Calculated properties

1. AlBe4LiN4 in #12, nitrogen vacancy: the study of a defect in DD-RSH-CAM (on r2SCAN's structures) EC − ED of the anion vacancy (DD-RSH-CAM) 1.52 eV, EA − E_VBM of the defect (DD-RSH-CAM) 5.17 eV, depth of the deepest CTL from the closest band edge (DD-RSH-CAM functional) 1.60 eV